Calculated properties

CuCo$_{2}$Ni intermetallic [Pmm2] by DFT (PBE) => a-axis length 2.503 Å, lattice constant b 4.130 Å, unit-cell parameter c 4.317 Å, ρ$_{calc}$ 8.935 g/cm3, mean nearest-neighbour (NN) spacing 2.484 Å, shortest Ni–X distance (X in the first shell) 2.492 Å
fcc Pt by GFN1-xTB (tight binding) => elastic tensor component C$_{11}$ 197.1 GPa, elastic tensor component C$_{12}$ 190.4 GPa, elastic tensor component C$_{44}$ -16.80 GPa [lab value: C11 = 347 GPa (fcc), C12 = 251 GPa (cubic, single crystal, 298 K), C44 = 76.5 GPa (fcc)]
cadmium mercury sulfide (Cd$_{3}$HgS$_{4}$) [P3m1] by DFT (PBE) => calculated band gap E$_{g}$ 0.61 eV
MoAl$_{2}$ intermetallic [Cmmm] by RPBE => volume per atom 15.4 Å^3/atom
HfZrW2Cr2 [Imm2] by DFT (PBEsol) => a-axis length 5.107 Å, lattice constant b 5.269 Å, unit-cell parameter c 7.247 Å, ρ$_{calc}$ 12.63 g/cm3, mean nearest-neighbour (NN) spacing 2.706 Å, shortest W–X distance (X in the first shell) 2.577 Å
SrAu5 [P6/mmm], -0.75% uniaxial strain along [0001] by DFT (PBE) (remark: without LO-TO splitting) => ω$_{max}$(Γ) 164 cm^-1
hafnium zirconium oxide (HfZrO$_{4}$) [R$\bar{3}$m] by DFT (PBE) => formation energy -3.39 eV/atom
Sc4AlInN6 [C2] by HSE03 => calculated min. direct gap 2.716 eV
TiSn3S4Te4 [C2/m], +1.8% shear strain between [100] and [010] by DFT (LDA) => calculated band gap E$_{g}$ 0.00 eV
PdCoGaAl [P4mm] by SevenNet-l3i5 (machine-learned potential) => compression modulus 181 GPa
SnGa2O4 [Ama2] by DFT (PBE) => calculated min. direct gap 2.998 eV
Pb$_{3}$Se$_{2}$Te [Immm] by GLLB-SC (remark: doubtful) => electron effective mass m* 0.17 m_e